First-principles data

Compound; Symmetry; Case; Functional; Remark; Configurational energy relative to the ordered P6̄m2 structure containing 38% unlike pairs [meV atom⁻¹]
K₃ClBr₂; P3m1; P3m1 order with 12% unlike pairs; rSCAN; doubtful: it includes the strain energy of another functional's geometry; 0.709